DFT results

formula	symmetry	functional	result
Sc5Y4	#69	r2SCAN	average volume per atom 29 Å3/atom
GaIn8La2	#123	r2SCAN	450 nm reflectance 65 %; 550 nm reflectance 72 %; 633 nm reflectance 74 %; 650 nm reflectance 74 %
Rb2Ni2PdS4	Fmmm	r2SCAN	E_above_hull 9 meV/atom; cohesive energy per atom 3.83 eV per atom; mass density 4.17 g/cm³
TiBaS3	#9	r2SCAN	average QTAIM charge of Ba 1.56 e; average QTAIM charge of Ti 1.82 e; average QTAIM charge of S -1.13 e